First-principles data

Task: estimate the r2SCAN result for an In atom (bonded to 4 O; to 5 O without the defect; 2.56 Å from the defect) at an O vacancy (charge +2; the missing O was bonded to 3 In and 1 Zn; nearest metals In at 2.0 Å, Zn at 2.4 Å, In at 2.5 Å, In at 2.6 Å and Zn at 3.2 Å) in amorphous In-Zn oxide (In:Zn = 2:1) (remark: such values missed their lab check, which had only other elements; a learned potential made the glass).
Answer: indium-115 quadrupolar coupling C_Q 246 MHz and quadrupolar asymmetry parameter η$_Q$ 0.81